According to HSE06 on r2SCAN geometries, an O atom (bonded to 1 In, 2 Ga and 1 Zn at 1.83 to 2.35 Å) in low-density amorphous InGaZnO$_4$ (4.75 g/cm³) (non-defective cell, melt-quench realization 7) (remark: such values missed their lab check; a learned potential made the glass) has a quadrupole coupling C_Q of ¹⁷O of -3.92 MHz.